With r2SCAN, we obtain for In<sub>2</sub>Li<sub>3</sub>Pb in P-3m1, trigonal a calculated band gap of 0.00 eV.

With HSE06, we obtain for AsRb in P2<sub>1</sub>2<sub>1</sub>2<sub>1</sub>, orthorhombic a calculated band gap of 1.25 eV.